Computed values

normal spinel magnesium aluminium oxide, aluminum-site iron (FeAl) by DD-RSH-CAM (remark: this method missed its lab check on levels) -> zero-phonon transition energy for hole capture by the q = -1 defect 6.09 eV, reorganization energy for hole capture by the q = -1 defect 1.35 eV, mean phonon energy Eph for capture of a hole by the -1 charge state 78 meV, S (Huang–Rhys, lower bound) for h⁺ capture at q = -1 17.2, ΔEb (classical, nonradiative hole capture, q = -1) 4.17 eV, photoluminescence peak energy for radiative recombination of a valence-band hole with the defect in charge state -1 4.74 eV
HfZrO4 (space group P21), Na on Hf's site, an ordered alloy by DFT (r2SCAN) -> unpaired electron count at charge +2 1, unpaired electron count at charge +1 0.0, unpaired electron count at charge 0 1, unpaired electron count at charge -1 0.0, unpaired electron count at charge -3 0.0
initially clean Cu(100) after adsorption of 23.7 O atoms per nm², removal of one surface atom as CuO(g), 1.01 nm² slab cell by r2SCAN+rVV10 (remark: not checked against measurements; a rebuilt layer, which a real surface needn't reach; an upper bound; its electronic state is in doubt; r2SCAN+rVV10's magnetism here may be an artefact) -> removal energy at the easiest site found, with any ligands taken from the surface 5.81 eV
β-Ga2O3 (space group C2/m), vacancy of Ga, on the Ga site with 4 O neighbours at a mean 1.84 Å, net spin 2 μB at charge +1 and 1 μB at charge 0 by HSE06 + one-dimensional multiphonon theory (remark: the same atoms are lower as another defect; one charge is never the lowest (negative U); from an extrapolated curve; other routes probably dominate; such values missed their lab check badly, and real capture can be far faster) -> electron-capture cross section of the +1 charge state at 300 K, direct multiphonon process 4.2e-18 cm², electron-capture cross section of the +1 charge state at 150 K, direct multiphonon process 1.7e-18 cm², electron-capture cross section of the +1 charge state at 450 K, direct multiphonon process 1.1e-17 cm², direct multiphonon electron capture coefficient at 300 K for the defect in charge state +1 9.5e-11 cm³/s, apparent activation energy for thermally activated electron capture, from σn(T) near 300 K, capture at charge +1 0.06 eV
polar orthorhombic (Pca21) Hf0.5Zr0.5O2 with Y on 6.25% of the cation sites and compensating vacancies on 1.56% of the O sites, stress-free, one quasi-random Hf15Zr15Y2O63 cell, lowest unconstrained path found for polarization reversal in 32 formula units by r2SCAN+rVV10 -> volume per cation at the transition state 33.81 Å³, calculated energy band gap (at the transition state) 4.2 eV
amorphous In-Ga-Zn-O (In:Ga:Zn = 1:1:4), Zn atom (bonded to 4 O; 3.90 Å from the defect) at interstitial H (charge -1; as a hydroxyl; nearest metals Zn at 2.2 Å, Zn at 2.7 Å, In at 2.7 Å, Zn at 2.7 Å and Zn at 2.8 Å) by HSE06 on r2SCAN geometries (remark: such values missed their lab check; a learned potential made the glass; it may ionize in a larger cell; metals trap two of the electrons, and in HSE06 such forms are almost never as stable as charge +1) -> ⁶⁷Zn quadrupolar coupling constant C_Q -13.8 MHz
the gas-phase dissociation ZnCl(NMe2)⁺ → Zn(NMe2) + Cl⁺ by ωB97M-V//ωB97X-D3(BJ) (remark: not checked against measurements) -> dissociation energy at 0 K 9.70 eV
amorphous In-Ga-Zn-O (In:Ga:Zn = 1:3:6), Zn atom (neighbours O at 1.88, 1.89 and 1.92 Å; nearest metal Ga at 3.00 Å; 2.76 Å from the defect) at an O vacancy (charge +2; the missing O was bonded to 1 In and 3 Zn; nearest metals Zn at 2.2 Å, In at 2.4 Å, Zn at 2.8 Å, Ga at 3.0 Å and Zn at 3.0 Å) by DFT (r2SCAN) (remark: not checked against measurements; a learned potential made the glass; without the cell's charged background, about 0.2 eV higher per unit of positive charge; with the core hole its sign may differ) -> initial-state contribution to the Zn 1s binding energy shift from the average over Zn atoms in the defect-free film 0.67 eV, initial-state ΔBE(Zn 1s) vs. the same atom without the defect 0.79 eV
monoclinic Hf0.5Zr0.5O2 (P21/c) alloyed with Y and Ta at 6.25% and 6.25% of the metal sites, respectively, Hf14Zr14Y2Ta2O64 SQS supercell, one configuration, matched to the polar phase's (001) plane at +2% biaxial strain, own lowest-energy orientation by r2SCAN+rVV10 -> average transverse effective charge Z*T of Y 3.97 e, average transverse effective charge Z*T of Hf 5.19 e, average transverse effective charge Z*T of Zr 5.26 e, average transverse effective charge Z*T of Ta 6.26 e, average transverse effective charge Z*T of O -2.61 e
cleavage of chlorine from surface-bound SiBrCl3, with SiBrCl2 and Cl both staying adsorbed, on TaSi2(10-12) terminated by silicon by RPBE//rev-vdW-DF2 -> apparent activation barrier, referenced to the gas-phase reactant 0.98 eV
dissociative electron attachment to gas-phase AsCl2(NCO) yielding AsCl(NCO)⁻ + Cl by r2SCAN-D4//ωB97X-D3(BJ) (remark: not checked against measurements) -> 0 K thermochemical threshold energy 1.50 eV
gas-phase dissociation BiMe⁺ → Bi⁺ + CH3 by ωB97M-V//ωB97X-D3(BJ) (remark: not checked against measurements; may be wrong, to judge by measurements; an atom's spin-orbit lowering may be too small) -> dissociation energy at 0 K 1.64 eV
adsorbed H2O on the NH-terminated TiN(111) surface, with NH groups occupying all of the next N positions, molecularly adsorbed at 1.08 per nm² by r2SCAN+rVV10 (remark: an idealized termination) -> net Bader charge of the adsorbate -0.02 e, adsorption-induced work function change 0.37 eV
one manganese atom on a free-standing, defect-free hexagonal BN monolayer, where the atom settles on the sheet by r2SCAN+rVV10 -> Bader charge of Mn 0.05 e, Hirshfeld spin moment of Mn 5.01 Bohr magnetons, total spin moment of the cell 5 Bohr magnetons, shortest manganese–boron distance 3.72 Å, shortest manganese–nitrogen distance 3.73 Å
gaseous Rh(NH2), name: amidorhodium by CCSD(T)//ωB97X-D3(BJ) (remark: not checked against measurements) -> vertical ionisation energy (VIE) 7.50 eV, adiabatic ionization energy 7.52 eV, vertical electron affinity 0.79 eV, EA (adiabatic) 0.92 eV
scandium monosilicide (space group No. 63), vacancy-mediated Sc self-diffusion jump, jump distance 3.49 Å, fractional displacement (-0.5, -0.22, -0.5) by DFT (r2SCAN) (remark: not checked against measurements) -> migration barrier 2.24 eV